DFT results

Cs2SiCl2F4 (space group I4/mmm) was studied in r2SCAN, where its density equals 3.621 g/cm³, its mean distance to the nearest neighbour equals 2.177 Å, its lattice constant a equals 6.944 Å, its lattice constant c equals 8.386 Å, its mean distance from F to its nearest neighbour equals 1.685 Å and its mean distance from Cl to its nearest neighbour equals 2.266 Å.
Within r2SCAN, the (001) surface of Mo (space group Im-3m) (11.1 Å film) is found to have a density of states within about 0.2 eV of the Fermi level of 0.945 states/eV per atom.
A neutral Al-site vacancy in cubic aluminum phosphide (space group Pa-3, No. 205) (32-site supercell) was studied in r2SCAN, where its mean outward shift of the defect site's first shell of neighbours equals 0.133 Å and its largest shift of a host atom equals 0.542 Å.
Within PBEsol, the (100) surface of orthorhombic Ga2AlSb3 (space group Imm2, No. 44) (slab thickness = 8.7 Å) is found to have a surface energy of 0.6 J/m².
Within PBEsol, a neutral Ag-site vacancy in orthorhombic CaAg (space group Cmcm, No. 63) (24-atom cell, Ca-rich growth conditions) is found to have a formation energy of 0.4 eV.
A neutral In interstitial in Sc2YInO6 (space group R3) (40-atom cell, from the pure elements) was studied in SevenNet-0+D3(BJ) (machine-learned potential), where its formation energy equals 5.0 eV.
Within PBEsol, neutral antisite In on the Al sublattice in rhombohedral ScIn2AlO6 (space group R3, No. 146) (40-site supercell) is found to have a mean outward shift of the defect site's first shell of neighbours of 0.166 Å and a largest shift of a host atom of 0.200 Å.
Within r2SCAN+rVV10, a neutral W-site vacancy in tungstenite (tungsten disulfide) (space group P63/mmc, No. 194) (24-site supercell) is found to have a mean outward shift of the defect site's first shell of neighbours of 0.017 Å and a largest shift of a host atom of 0.094 Å.
Within PBE, tetragonal HfZrGe2O8 (space group I-4m2, No. 119) is found to have an electron effective mass of 0.49 electron masses.
Within PBEsol, the (11-20) surface of trigonal Ge3SSeTe (space group P3m1, No. 156) (slab thickness = 4.0 Å) (remark: doubtful: the cells may differ in a second way, such as a distortion that only some of them made, so their differences needn't come from the stated change) is found to have a calculated smallest direct gap of 1.033 eV.
monoclinic BiSb3Se2Te4 (space group Cm, No. 8) was studied in MACE-MPA-0+D3(BJ) (machine-learned potential), where its shear modulus (Hill average) equals 17.81 GPa, its Young's modulus (Hill average) equals 45.44 GPa and its Poisson's ratio (Hill average) equals 0.276.
Within PBEsol, a 2D slab of InGaSeS (remark: doubtful) is found to have an electron affinity of 4.5 eV.
Within PBE, a Ti-on-Hf substitution in trigonal HfMoCN (space group P3m1, No. 156) (site fraction 1/9) (remark: doubtful: it includes the strain energy of another functional's geometry) is found to have a substitution energy of -0.2 eV.
Within PBE, a neutral W-site vacancy in tetragonal tungsten trioxide (space group P4/nmm, No. 129) (32-atom cell, W-rich growth conditions) is found to have a formation energy of 18.3 eV.
The (010) surface of orthorhombic Sc4AlN5 (space group Immm, No. 71) (slab thickness = 4.4 Å) was studied in PBEsol, where its ionization energy equals 3.6 eV.
Within PW91, monoclinic Ge2Si (space group C2/m, No. 12) ((001) biaxial strain ε = +0.5% (a {311} plane of the underlying cubic structure)) is found to have a calculated widest gap near the Fermi level of 0.465 eV and a calculated gap between filled and empty levels of 0.465 eV.